Sb substituting for Te in a sheet of GaTe (1 in 18) was studied in PBE (remark: doubtful), where its net spin magnetic moment per cell equals 0.500 μB and its max. atomic spin moment m_s equals 0.064 μB. Within PBEsol, GaIn6ScO12 (space group R3, #146) is found to have a mean atomic volume of 12.2 Å3/atom.